{"formula": "Zn2Zr4NiPdIn2", "sg": "Amm2", "xc": "WC", "remark": "doubtful: it includes the strain energy of another functional's geometry", "excess enthalpy over a mechanical mixture of Cmmm ZnZr₂NiIn and Cmmm ZnZr₂PdIn [meV per atom]": 2.665}